1. Cu2ZnSnS4 in Pc: hybrid DFT (HSE06) calculated band gap 1.35 eV
2. copper mercury aluminum telluride (CuHg2AlTe4) in No. 82: DFT (r2SCAN) calculated band gap 0.44 eV
3. CaSiTeO6 in No. 149: hybrid DFT (HSE06) calculated band gap 5.47 eV
4. actinium nitride in No. 186: hybrid DFT (HSE06) calculated band gap 0.87 eV
5. strontium americium titanium oxide (Sr2AmTiO6) in No. 123: hybrid DFT (HSE06) calculated band gap 2.42 eV
6. magnesium niobium nitride (Mg2NbN3) in No. 15: DFT (r2SCAN) calculated band gap 1.67 eV
7. TaTe4I in No. 2: G0W0 with spin-orbit coupling calculated band gap 0.58 eV
8. dolomite CaMg(CO3)2 in R-3: DD-r2SCANH calculated band gap 9.77 eV